Calculated properties

| Crystal | Space group | Case | Functional | Remark | Result |
|---|---|---|---|---|---|
| InGaZnO₄ (amorphous, low density, 5.53 g/cm³) | - | In atom (neighbours O at 2.11, 2.12, 2.14, 2.23, 2.29 and 2.32 Å; nearest metal Ga at 3.07 Å; 5.43 Å from the defect) at an O vacancy (charge +1; the missing O was bonded to 3 In; nearest metals In at 2.1 Å, In at 2.3 Å, In at 2.4 Å, Ga at 3.6 Å and Zn at 3.7 Å) | LAK on r2SCAN geometries | a learned potential made the glass; this form is never the stable one in HSE06 | integrated s spin density within the atom's PAW sphere 0.004 electrons; p-projected spin density integrated over the atomic PAW sphere 0.001 electrons; local d spin magnetization in the PAW sphere 0.001 electrons |
| the aqueous cleavage of the Si-Si bond of SiH2F-SiH3 (a cluster model of silicon) by HF | - | 3 further explicit waters, etchant at 1 mol/L, associative path | r2SCAN-D4/SMD//B3LYP-D4 | this method missed its lab check | G_rel of the reactant complex (RC) at 25 °C, with the infinitely separated reactants set to zero 25.5 kJ mol⁻¹; activation free energy from the separated reactants to the first transition state (Si–F bond formation) at 25 °C 24.4 kJ mol⁻¹; ΔG(separated reactants → intermediate adduct) at 25 °C 24.0 kJ mol⁻¹; ΔG(TS2) vs. separated reactants (Si-Si breaks, H transfer, 25 °C) 78.9 kJ mol⁻¹; relative Gibbs energy of the post-reaction complex (25 °C, separated reactants as zero) -90.2 kJ mol⁻¹ |
| a-SiO₂ with a surface OH coverage of 4.1 per nm² | - | reaction O-H* + hexyne → O-(hexyne·H)* (hexyne = 3-hexyne), 1.45 nm² periodic slab model | r2SCAN+rVV10 | this method missed its lab check on barriers; one patch of a glass that a learned potential made; the slab has a lower form | surface reaction barrier starting from the adsorbed state 1.56 eV; TS energy relative to separated reactants 0.68 eV |
| pristine Ru(0001) | - | surface Ru atom (bonded to H and 9 Ru, and to C of the adsorbate; level with the adsorbate-free surface's top heavy atom; one of 2 alike) beside reacted HfCp2Cl2 (split into C10H10ClHf (on Ru) and Cl (on Ru)), adsorbed at an areal density of 0.99/nm² | r2SCAN on r2SCAN+rVV10 geometries | other products may be lower | Q_Bader of Ru (ground state) 0.00 e; final-state Bader charge of Ru, including the core-hole charge -0.27 e |
| atomic H adsorbed on Si-terminated CoSi2(111) precovered with 13.5 Si per nm² | - | 1.12 nm² cell | RPBE//rev-vdW-DF2 | the same calculation in rev-vdW-DF2 missed its lab check on clean surfaces | ΔE_f (vs. H₂(g)) -0.32 eV; change in adsorption energy relative to the clean surface (positive = weaker binding) -0.05 eV |
| EtSH adsorbed on bare hexagonal La2O3(0001) | - | coverage 0.83 per nm², intact | r2SCAN+rVV10 | at best metastable, as a reacted form is lower in r2SCAN+rVV10 | distortion energy of the surface on adsorption 0.03 eV; adsorbate strain energy (distortion/interaction analysis) 0.03 eV; E_int between the deformed adsorbate and surface -0.67 eV; nonlocal vdW term of the adsorption energy -0.27 eV |
| amorphous GeS2 | - | one Ar atom, at one cell's bottleneck, in a ring of 9 Ge and 9 S atoms, centred 2.43 Å from the nearest atom of the undisturbed glass, closest contact Ar to S 3.12 Å | transition-state theory on r2SCAN+rVV10 | not checked against measurements; a learned potential made the glass; the top is approximate, as no saddle converged; uncertain by an order of magnitude or more; a real film may be far more permeable | log10 of that cell's dilute-gas permeability in mol/(m s Pa) at 25 °C -19.4; log10 of that cell's dilute-gas permeability in mol/(m s Pa) at 200 °C -17.2; log10 of that cell's dilute-gas permeability in mol/(m s Pa) at 400 °C -16.1 |
| CsCl-type ZrRu | - | after r2SCAN structural relaxation | LAK + Boltzmann transport with a constant mean free path | not checked against measurements | transverse orbital magnetoresistance ratio averaged over three axes for field times mean free path of 100 T nm 0.73 %; transverse orbital magnetoresistance ratio averaged over three axes for field times mean free path of 1000 T nm 36 %; longitudinal Lorentz-force magnetoresistance Δρ/ρ_0 (three-axis mean, B × mean free path = 100 T nm) 0.051 %; longitudinal Lorentz-force magnetoresistance Δρ/ρ_0 (three-axis mean, B × mean free path = 1000 T nm) 1.0 % |
| amorphous indium gallium zinc oxide with an atomic ratio of In:Ga:Zn = 4:2:3 | - | O atom (bonded to 4 Zn at 1.90 to 2.01 Å), defect-free quenched configuration #1 | r2SCAN with semicore states | such values missed their lab check; a learned potential made the glass | nuclear quadrupole coupling constant C_Q of ¹⁷O -2.54 MHz |
| gas-phase reaction [Ag(NEt2)]2 → 2 Ag(NEt2) | - | - | ωB97M(2)//PBE0-D3(BJ) | not checked against measurements | ΔH_diss at 298 K 215.8 kJ mol⁻¹ |
| amorphous HfO₂ sandwiched between two Pt(111) electrodes | - | Hf atom (bonded to 6 O at 2.04 to 2.16 Å; 2.9 Å into the amorphous HfO2 from the electrode's outer plane) in a stack | r2SCAN ΔSCF | atoms' shifts narrowly missed their lab check; one small model of the interface; the stack has a lower, rebuilt form; the oxide's binding energies are probably too high | Hf 4f XPS binding energy difference (solid vs. Fermi level minus gas-phase HfF₄ vs. vacuum level) -9.90 eV |
| the reaction Al(C2H5)2* + TiCl4* → Al(C2H5)2Cl* + TiCl3* on Al-terminated γ-TiAl(110) | - | - | harmonic transition-state theory on rev-vdW-DF2 | this method missed its lab check on barriers; the program warned about an electronic state; a reactant or product has no intact minimum | log10 of the reverse rate coefficient in s⁻¹ per surface site at 300 °C, for unit coverages of the reacting species 10.2 |
| gas-phase EI fragmentation pathway MoOBr₂ + e⁻ → MoBr₂ + O⁺ + 2e⁻ | - | - | B2GP-PLYP-D3(BJ)//ωB97X-D3(BJ) | not checked against measurements | minimum energy thermochemically required for the reaction at 0 K 20.54 eV |
| (0001) face of beta-Si₃N₄ carrying 6.0 NH₂ sites and 6.0 NH sites per nm² | - | band of the N-H stretch of weakly hydrogen-bonded NH bonded to two Si (one mode per cell) at the reacting site before the step N-H* + SiMe2(NMe2)2 → N-SiMe(NMe2)2* + CH4, slab model with a cell area of 1.5 nm² | DFT (PBEsol) | not checked against measurements | per-cell infrared absorption intensity for light polarized normal to the surface 18 km/mol |
| gaseous InF3(NCMe) | - | name: (acetonitrile)trifluoroindium | PBE0-D3(BJ)//ωB97X-D3(BJ) | not checked against measurements | vertical ionization potential 11.97 eV; adiabatic ionization energy 11.11 eV; electron affinity (vertical) 0.33 eV; adiabatic electron affinity (AEA) with the anion as a loose complex of fragments 1.99 eV; anion VDE (anion is a weakly bound complex of fragments) 4.25 eV |
| H₃PO₄-assisted hydrolysis of the Si–N bond in the SiCN cluster model Si(OH)₃-NHCH₃ in aqueous solution | - | 3 added explicit waters, c(etchant) = 1 mol/L, along the associative path | ωB97M-V/SMD//B3LYP-D4 | this method missed its lab check; in ωB97M-V/SMD it lies below a neighboring minimum, so is no barrier from that side | Gibbs free energy of the second transition state (H transfer) relative to the separated reactants at 25 °C -16.1 kJ mol⁻¹ |
| amorphous In-Ga oxide (In:Ga = 1:5) | - | Ga atom (bonded to 4 O at 1.84 to 1.87 Å), defect-free, quenched sample 2 | LAK on r2SCAN geometries | such values missed their lab check; a learned potential made the glass | C_Q(⁷¹Ga) -5.9 MHz |
| gaseous PMe2(SMe) | - | name: (methanethiolato)dimethylphosphine | CCSD(T)//ωB97X-D3(BJ) | not checked against measurements | vertical ionization potential 8.58 eV; adiabatic ionization energy 7.79 eV |
| gas-phase ion-pair formation e⁻ + Sc(MeCp) → Sc⁺ + MeCp⁻ + e⁻ | - | - | r2SCAN-D4//ωB97X-D3(BJ) | not checked against measurements; an electronic state is unsure | minimum energy thermochemically required for the reaction at 0 K 8.46 eV |
| CuAl | C2/m, No. 12 | Si substitutional on Al (SiAl), Al sublattice 4i, first neighbor Cu, first-neighbor distance 2.43 Å, cell choice β = 125° | r2SCAN + defect scattering theory | not checked against measurements | isotropic average of the dilute-limit defect resistivity per at.% 2.01 μΩ cm per at.%; dρ_0,a/dc (c → 0) 2.67 μΩ cm per at.%; specific residual resistivity along the b axis (dilute limit) 1.48 μΩ cm per at.%; dilute-limit defect resistivity per at.% for current along c 1.77 μΩ cm per at.% |
| V + Lu system (two neutral atoms in free space) | - | unrestricted formalism, lowest electronic state obtained | scalar-relativistic Hartree-Fock | unlike r2SCAN's | net number of unpaired electrons at 2 Å 6 |
| SiClN(CH₃)₂ on Ni/Si-terminated NiSi(111) | - | - | rev-vdW-DF2 | this method missed its lab check; the surface itself rearranges | formation energy, gas references CH₄, NH₃, SiH₄, HCl and H₂ -0.95 eV |
| amorphous indium gallium zinc oxide with an atomic ratio of In:Ga:Zn = 2:2:1 | - | O atom (bonded to 1 In, 2 Ga and 1 Zn; 3.13 Å from the defect) at interstitial H (charge -1; as H on metal; nearest metals In at 1.9 Å, In at 2.0 Å, Zn at 2.5 Å, Ga at 2.7 Å and Zn at 3.1 Å) | LAK on r2SCAN geometries | such values missed their lab check; a learned potential made the glass; usually not the lowest form at this charge; includes a lasting rearrangement of the glass | nuclear quadrupole coupling constant C_Q of ¹⁷O -2.31 MHz |
| Ti3SiC2 | P63/mmc | Co migration by the vacancy mechanism, on Si's site, paired with a vacancy of Si | DFT (r2SCAN) | - | net Bader charge of the Co atom in the transition state -0.96 e; local magnetic moment on Co in the transition state 1.06 Bohr magnetons; relaxation volume ΔV_rel at the transition state 5.0 Å³; shortest Co-Si interatomic distance at the saddle point 2.35 Å; shortest Co-Ti interatomic distance at the saddle point 2.57 Å |